Simulation summary

Task: estimate the HSE06 hybrid DFT result for a carbon–hydrogen defect pair (C_O–Hᵢ) in monoclinic HfO₂ (3-coordinate O site, mean O–Hf bond length 2.08 Å, spin-only moments 0 μB (charge +3) and 1 μB (charge +2), charge +3 in a higher-lying local minimum) (remark: it has rearranged away from the named sites; one charge is never the lowest (negative U); such values missed their lab check).
Answer: relaxation energy (charge +3, from the geometry of charge +2) 2.13 eV